Calculations on monoclinic PdPt7Ge4Si4 (space group Cm) with r²SCAN (remark: doubtful: it includes the strain energy of another functional's geometry) yield a ΔE_mix vs. Cm Pd2GeSi and Cm Pt2GeSi of -11.49 meV/atom.